{"formula": "3R-NbS2", "xc": "r²SCAN, from the Fermi surface", "⟨ωp⟩ [eV]": 2.87}
{"formula": "WN", "sg": "Pm-3m", "xc": "r²SCAN, from the Fermi surface", "⟨ωp⟩ [eV]": 5.46}
{"formula": "TaCaN2", "sg": "R-3m", "xc": "r²SCAN, from the Fermi surface", "⟨ωp⟩ [eV]": 5.41}
{"formula": "AlScDy3S7", "sg": "P63", "xc": "r²SCAN+rVV10, from the Fermi surface", "⟨ωp⟩ [eV]": 1.25}
{"formula": "LiAl3H", "sg": "P4/nmm", "xc": "r²SCAN, from the Fermi surface", "⟨ωp⟩ [eV]": 8.19}
{"formula": "Ge4O3F9", "sg": "R3", "xc": "r²SCAN+rVV10, from the Fermi surface", "⟨ωp⟩ [eV]": 0.28}
{"formula": "Nb2O3F3", "sg": "P-3m1", "xc": "r²SCAN+rVV10, from the Fermi surface", "⟨ωp⟩ [eV]": 2.12}
{"formula": "Ca2Th4P5", "sg": "P-3m1", "xc": "r²SCAN, from the Fermi surface", "⟨ωp⟩ [eV]": 3.02}